At the r2SCAN+rVV10 level, C4H6CuO6 (P21/c, #14) shows a rms displacement along one axis at 298 K (Cu) of 0.130 Å, a rms displacement along one axis at 298 K (H) of 0.202 Å, a rms displacement along one axis at 298 K (C) of 0.134 Å and a rms displacement along one axis at 298 K (O) of 0.141 Å.
According to r2SCAN, AgPO3 (silver metaphosphate) (P21/c, #14) has an isochoric specific heat at 298 K of 0.459 J/(g K).
At the r2SCAN with spin–orbit coupling level, p-type carriers in TbBi (terbium bismuthide) (Fm-3m, #225) (remark: The undoped crystal's own electrons and holes change the coefficient by 10 μV/K or more up to 10²¹ per cm³ at 300 K, up to 10²¹ at 600 K and up to 10²¹ at 900 K, and the second set's often at heavier doping and lower temperature too. Those values, of which some even have their sign reversed, hang on the overlap, and on giving electrons and holes the same relaxation time. r2SCAN can close a real gap. In the DFT code and without spin-orbit coupling, HSE06 gives these bands no gap) shows a Seebeck coefficient at 300 K (doping 1e+18 per cm³) of -7 μV/K, a Seebeck coefficient at 300 K (doping 1e+19 per cm³) of -7 μV/K, a Seebeck coefficient at 300 K (doping 1e+20 per cm³) of -6 μV/K and a Seebeck coefficient at 300 K (doping 1e+21 per cm³) of 0 μV/K.
At the r2SCAN with spin–orbit coupling level, electrons in HfSnS3 (Pnma) shows a Seebeck coefficient at 300 K (doping 1e+18 per cm³) of -581 μV/K, a Seebeck coefficient at 300 K (doping 1e+19 per cm³) of -384 μV/K, a Seebeck coefficient at 300 K (doping 1e+20 per cm³) of -194 μV/K and a Seebeck coefficient at 300 K (doping 1e+21 per cm³) of -33 μV/K.